Simulation summary

oxygen-deficient Be-doped rutile TiO₂ (1 Ti-site Be and 1 O vacancy in 12 f.u.), lowest arrangement found, stress-free, space group P1
functional: DD-PBE0 on r²SCAN+rVV10 geometries
remark: not checked against measurements
computed band gap: 3.4 eV

monolayer CuInP₂S₆ in the CuInP₂S₆-type structure, at -4% biaxial strain, relaxed from a polar start, dipole pointing up
functional: r²SCAN+rVV10
remark: not checked against measurements
computed band gap: 2.3 eV